DFT results

* Sb3GaP4 (Pm): r²SCAN heat of formation 0.13 eV atom⁻¹
* Sc3CoAl3Ga2 (P-62m): r²SCAN heat of formation -0.69 eV atom⁻¹
* Mg5Y (P4/mmm): GGA-PBEsol mean density of states in a window of roughly ±0.2 eV centred on E_F 0.610 states/eV per atom, Drude ħω_p (rms average over x, y and z) 4.804 eV, intraband plasma energy for polarisation parallel to the basal plane 5.213 eV, c-axis unscreened plasma energy 3.858 eV, (ρλ)_avg over directions 13.13 10⁻¹⁶ Ω m², ab-plane ρ × λ 11.37 10⁻¹⁶ Ω m²
* Zr2Co (I4/mmm): HSE lowest optical-branch frequency at the BZ center (negative for an imaginary mode) 149.2 cm^-1
* SrPdH2 (R-3m), at the lattice parameters of BaPdH2: r²SCAN calculated band gap 1.36 eV
* FrGaO2 (I-42d): AM05 m_e* 0.27 m_e
* MgWO4 (I4_1/a): HSE calculated lowest direct band-gap energy E_dir 4.512 eV; vs lab value: MgWO4 (wolframite, P2/c): band gap 4.06 eV (direct, optical absorption)
* Co2MnNiB2 (Fmm2): r²SCAN total magnetic moment per atom 1.08 μB per atom